DFT results

triclinic FeKH4P4O14 [P-1]; r2SCAN+U+rVV10 and HSE06; electronic permittivity 2.56; ionic permittivity 3.46; refractive index 1.60; birefringence 0.076; reflectance below the gap 0.053; electronic polarisability 22.0 Å³ per formula unit
rhombohedral Al2Zr5C3 [R-3m]; r2SCAN meta-GGA; resistivity at 300 K (a) 21 μΩ cm; resistivity at 300 K (c) 160 μΩ cm
orthorhombic Cs2Se3 [Cmc21]; r2SCAN + spin-orbit coupling (remark: The undoped crystal's own electrons and holes change the coefficient by 10 μV/K or more up to 10¹⁹ per cm³ at 900 K, and the second set's often at heavier doping and lower temperature too. Those values, of which some even have their sign reversed, hang on the gap, and on giving electrons and holes the same relaxation time. r2SCAN usually makes a gap too narrow. HSE06 gives these bands a gap of 1.63 eV); undoped Seebeck coefficient with scattering by density of states (600 K) -874 μV/K; undoped Seebeck coefficient with scattering by density of states (900 K) -592 μV/K
monoclinic Ti4Pb2O9F2 [C2/m]; r2SCAN meta-GGA; highest phonon frequency 941 cm-1; highest longitudinal phonon frequency at gamma 941 cm-1; mean phonon frequency 329 cm-1; Debye temperature of the mean phonon frequency 631 K; widest phonon gap 0 cm-1; zero point energy 61.2 meV/atom
tetragonal AgCsCl2; r2SCAN+rVV10; rms displacement along one axis at 0 K (Cs) 0.052 Å; rms displacement along one axis at 0 K (Ag) 0.054 Å; rms displacement along one axis at 0 K (Cl) 0.070 Å
monoclinic Cs3BP2 [C2/c]; r2SCAN+rVV10; rms displacement at 298 K (P, a) 0.152 Å; rms displacement at 298 K (P, b) 0.185 Å; rms displacement at 298 K (P, c) 0.150 Å
orthorhombic CrAlZnO4 [Imma], for T = 600 K; r2SCAN+U; frequency below which heat is carried (50%) 93 cm-1; frequency below which heat is carried (90%) 272 cm-1
monoclinic magnesium pyrovanadate [C2/m]; r2SCAN meta-GGA; electronic permittivity 4.05; ionic permittivity 36.4; refractive index 2.01; birefringence 0.241; reflectance below the gap 0.113; electronic polarisability 16.0 Å³ per formula unit